Computed values

* In-Ga-Zn oxide (amorphous, 3:2:1 metal atomic ratio), O atom (bonded to 2 In and 2 Ga; to 2 In and 1 Ga without the defect; 3.15 Å from the defect) at an O vacancy holding one H (charge -1; as H on metal; the missing O was bonded to 2 In, 1 Ga and 1 Zn; nearest metals Ga at 2.1 Å, In at 2.1 Å, Zn at 2.5 Å, In at 2.5 Å and In at 3.6 Å): r2SCAN (remark: not checked against measurements; a learned potential made the glass; metals trap two of the electrons, and in HSE06 such forms are almost never as stable as charge +1; includes a lasting rearrangement of the glass; without the cell's charged background, about 0.2 eV higher per unit of positive charge; with the core hole its sign may differ) O 1s binding energy shift in the initial-state approximation, relative to the O mean in the pristine film -0.14 eV, initial-state O 1s core-level binding energy shift relative to the same atom in the defect-free structure 0.20 eV
* amorphous In-Ga mixed oxide with a molar In-to-Ga ratio of 1:2, O atom (bonded to 3 In and 1 Ga; 3.24 Å from the defect) at an O vacancy (charge +2; the missing O was bonded to 1 In and 2 Ga; nearest metals In at 2.1 Å, Ga at 2.2 Å, Ga at 2.4 Å, Ga at 3.0 Å and Ga at 3.7 Å): r2SCAN (remark: not checked against measurements; a learned potential made the glass; includes a lasting rearrangement of the glass; without the cell's charged background, about 0.2 eV higher per unit of positive charge; with the core hole its sign may differ) O 1s binding energy shift in the initial-state approximation, relative to the O mean in the pristine film -0.14 eV, initial-state O 1s core-level binding energy shift relative to the same atom in the defect-free structure 0.02 eV
* amorphous Ga-Zn mixed oxide with a molar Ga-to-Zn ratio of 5:1, O atom (bonded to 3 Ga; 3.68 Å from the defect) at interstitial H (charge +1; as a hydroxyl; nearest metals Ga at 2.4 Å, Zn at 2.5 Å, Ga at 3.0 Å, Ga at 3.1 Å and Ga at 3.2 Å): r2SCAN (remark: not checked against measurements; a learned potential made the glass; without the cell's charged background, about 0.2 eV higher per unit of positive charge; with the core hole its sign may differ) O 1s binding energy shift in the initial-state approximation, relative to the O mean in the pristine film 0.24 eV, initial-state O 1s core-level binding energy shift relative to the same atom in the defect-free structure 0.03 eV
* amorphous In-Ga mixed oxide with a molar In-to-Ga ratio of 1:5, O atom (bonded to 1 In and 3 Ga; to 1 In and 2 Ga without the defect; 2.97 Å from the defect) at interstitial H (charge -1; as a hydroxyl; nearest metals Ga at 2.3 Å, Ga at 2.5 Å, Ga at 2.6 Å, Ga at 2.7 Å and Ga at 2.9 Å): r2SCAN (remark: not checked against measurements; a learned potential made the glass; metals trap two of the electrons, and in HSE06 such forms are almost never as stable as charge +1; includes a lasting rearrangement of the glass; without the cell's charged background, about 0.2 eV higher per unit of positive charge; with the core hole its sign may differ) O 1s binding energy shift in the initial-state approximation, relative to the O mean in the pristine film 0.23 eV, initial-state O 1s core-level binding energy shift relative to the same atom in the defect-free structure 0.23 eV
* amorphous Ga-Zn oxide (Ga:Zn = 1:5), O atom (bonded to 4 Zn; 3.16 Å from the defect) at an O vacancy (charge 0; the missing O was bonded to 1 Ga and 3 Zn; nearest metals Zn at 1.5 Å, Zn at 1.6 Å, Zn at 1.6 Å, Ga at 2.6 Å and Zn at 3.2 Å): r2SCAN (remark: not checked against measurements; a learned potential made the glass; with the core hole its sign may differ) O 1s binding energy shift in the initial-state approximation, relative to the O mean in the pristine film -0.35 eV, initial-state O 1s core-level binding energy shift relative to the same atom in the defect-free structure -0.22 eV
* In-Ga-Zn oxide (amorphous, 10:1:1 metal atomic ratio), O atom (bonded to 4 In; 2.91 Å from the defect) at an O vacancy holding one H (charge -1; as H on metal; the missing O was bonded to 4 In; nearest metals In at 2.0 Å, In at 2.4 Å, Zn at 2.6 Å, In at 2.8 Å and In at 2.8 Å): r2SCAN (remark: not checked against measurements; a learned potential made the glass; it may ionize in a larger cell; metals trap two of the electrons, and in HSE06 such forms are almost never as stable as charge +1; includes a lasting rearrangement of the glass; without the cell's charged background, about 0.2 eV higher per unit of positive charge; with the core hole its sign may differ) O 1s binding energy shift in the initial-state approximation, relative to the O mean in the pristine film -0.12 eV, initial-state O 1s core-level binding energy shift relative to the same atom in the defect-free structure -0.06 eV
* amorphous In-Zn mixed oxide with a molar In-to-Zn ratio of 1:5, O atom (bonded to 3 Zn; to 1 In and 3 Zn without the defect; 2.67 Å from the defect) at interstitial H (charge +1; as a hydroxyl; nearest metals Zn at 2.4 Å, Zn at 2.4 Å, Zn at 2.5 Å, Zn at 2.6 Å and Zn at 2.7 Å): r2SCAN (remark: not checked against measurements; a learned potential made the glass; includes a lasting rearrangement of the glass; without the cell's charged background, about 0.2 eV higher per unit of positive charge; with the core hole its sign may differ) O 1s binding energy shift in the initial-state approximation, relative to the O mean in the pristine film -0.62 eV, initial-state O 1s core-level binding energy shift relative to the same atom in the defect-free structure -0.71 eV
* In-Ga-Zn oxide (amorphous, 4:2:3 metal atomic ratio), O atom (bonded to 2 In, 1 Ga and 1 Zn; 3.85 Å from the defect) at an O vacancy holding one H (charge -1; as H on metal; the missing O was bonded to 2 In and 1 Ga; nearest metals In at 1.8 Å, In at 1.8 Å, Ga at 2.1 Å, In at 3.1 Å and Ga at 3.2 Å): r2SCAN (remark: not checked against measurements; a learned potential made the glass; it may ionize in a larger cell; metals trap two of the electrons, and in HSE06 such forms are almost never as stable as charge +1; without the cell's charged background, about 0.2 eV higher per unit of positive charge; with the core hole its sign may differ) O 1s binding energy shift in the initial-state approximation, relative to the O mean in the pristine film -0.15 eV, initial-state O 1s core-level binding energy shift relative to the same atom in the defect-free structure -0.08 eV
* amorphous InGaZnO4, O atom (bonded to 1 In, 1 Ga and 1 Zn; to 1 In, 1 Ga and 2 Zn without the defect; 3.83 Å from the defect) at interstitial H (charge +1; as a hydroxyl; nearest metals Ga at 2.5 Å, Ga at 2.5 Å, In at 2.8 Å, In at 2.8 Å and Ga at 3.2 Å): r2SCAN (remark: not checked against measurements; a learned potential made the glass; includes a lasting rearrangement of the glass; without the cell's charged background, about 0.2 eV higher per unit of positive charge; with the core hole its sign may differ) O 1s binding energy shift in the initial-state approximation, relative to the O mean in the pristine film -0.36 eV, initial-state O 1s core-level binding energy shift relative to the same atom in the defect-free structure -0.18 eV
* amorphous Ga-Zn oxide (Ga:Zn = 2:1), O atom (bonded to 1 Ga and 3 Zn; 3.72 Å from the defect) at interstitial H (charge +1; as a hydroxyl; nearest metals Ga at 2.4 Å, Ga at 2.4 Å, Ga at 2.6 Å, Ga at 2.9 Å and Ga at 2.9 Å): r2SCAN (remark: not checked against measurements; a learned potential made the glass; includes a lasting rearrangement of the glass; without the cell's charged background, about 0.2 eV higher per unit of positive charge; with the core hole its sign may differ) O 1s binding energy shift in the initial-state approximation, relative to the O mean in the pristine film 0.66 eV, initial-state O 1s core-level binding energy shift relative to the same atom in the defect-free structure 0.25 eV
* In-Ga-Zn oxide (amorphous, 3:1:1 metal atomic ratio), O atom (bonded to 1 In and 2 Ga; to 2 In and 2 Ga without the defect; 3.68 Å from the defect) at an O vacancy (charge 0; the missing O was bonded to 2 In and 2 Zn; nearest metals Zn at 1.4 Å, Zn at 1.5 Å, In at 2.4 Å, In at 2.6 Å and Zn at 3.6 Å): r2SCAN (remark: not checked against measurements; a learned potential made the glass; with the core hole its sign may differ) O 1s binding energy shift in the initial-state approximation, relative to the O mean in the pristine film 0.55 eV, initial-state O 1s core-level binding energy shift relative to the same atom in the defect-free structure -0.01 eV
* amorphous In-Ga-Zn oxide (In:Ga:Zn = 2:3:1), O atom (bonded to 2 In and 1 Ga; 3.96 Å from the defect) at an O vacancy holding one H (charge +1; as H on metal; the missing O was bonded to 2 In and 2 Ga; nearest metals Ga at 1.9 Å, Ga at 2.4 Å, In at 2.4 Å, In at 2.8 Å and In at 3.4 Å): r2SCAN (remark: not checked against measurements; a learned potential made the glass; without the cell's charged background, about 0.2 eV higher per unit of positive charge; with the core hole its sign may differ) O 1s binding energy shift in the initial-state approximation, relative to the O mean in the pristine film 0.22 eV, initial-state O 1s core-level binding energy shift relative to the same atom in the defect-free structure 0.19 eV
* amorphous In-Zn oxide (In:Zn = 1:1), O atom (bonded to 1 In and 3 Zn; 3.15 Å from the defect) at an O vacancy (charge 0; the missing O was bonded to 1 In and 3 Zn; nearest metals In at 1.9 Å, Zn at 2.0 Å, Zn at 2.3 Å, Zn at 2.4 Å and In at 2.9 Å): r2SCAN (remark: not checked against measurements; a learned potential made the glass; it may ionize in a larger cell; with the core hole its sign may differ) O 1s binding energy shift in the initial-state approximation, relative to the O mean in the pristine film -0.06 eV, initial-state O 1s core-level binding energy shift relative to the same atom in the defect-free structure 0.12 eV
* In-Ga-Zn oxide (amorphous, 2:1:3 metal atomic ratio), O atom (neighbours Ga at 1.85 Å (which has 4 O), Zn at 1.93 Å (4 O), Zn at 1.98 Å (4 O); 2.48 Å from the defect) at an O vacancy holding one H (charge -1; as H on metal; the missing O was bonded to 2 In and 1 Ga; nearest metals In at 1.9 Å, Ga at 1.9 Å, In at 2.4 Å, Zn at 2.6 Å and Zn at 3.3 Å): r2SCAN (remark: not checked against measurements; a learned potential made the glass; it may ionize in a larger cell; metals trap two of the electrons, and in HSE06 such forms are almost never as stable as charge +1; without the cell's charged background, about 0.2 eV higher per unit of positive charge; with the core hole its sign may differ) O 1s binding energy shift in the initial-state approximation, relative to the O mean in the pristine film -0.18 eV, initial-state O 1s core-level binding energy shift relative to the same atom in the defect-free structure -0.72 eV
* In-Ga-Zn oxide (amorphous, 1:2:1 metal atomic ratio), O atom (bonded to 3 In and 1 Ga; 3.86 Å from the defect) at interstitial H (charge +1; as a hydroxyl; nearest metals Zn at 2.4 Å, Ga at 2.5 Å, In at 2.7 Å, Zn at 2.8 Å and Zn at 2.9 Å): r2SCAN (remark: not checked against measurements; a learned potential made the glass; without the cell's charged background, about 0.2 eV higher per unit of positive charge; with the core hole its sign may differ) O 1s binding energy shift in the initial-state approximation, relative to the O mean in the pristine film 0.22 eV, initial-state O 1s core-level binding energy shift relative to the same atom in the defect-free structure 0.02 eV
* amorphous In-Zn oxide (In:Zn = 1:2), O atom (bonded to 2 In and 2 Zn; 3.29 Å from the defect) at an O vacancy holding one H (charge +1; as H on metal; the missing O was bonded to 4 Zn; nearest metals Zn at 1.8 Å, Zn at 1.8 Å, Zn at 2.0 Å, Zn at 2.4 Å and Zn at 3.1 Å): r2SCAN (remark: not checked against measurements; a learned potential made the glass; without the cell's charged background, about 0.2 eV higher per unit of positive charge; with the core hole its sign may differ) O 1s binding energy shift in the initial-state approximation, relative to the O mean in the pristine film -0.04 eV, initial-state O 1s core-level binding energy shift relative to the same atom in the defect-free structure 0.00 eV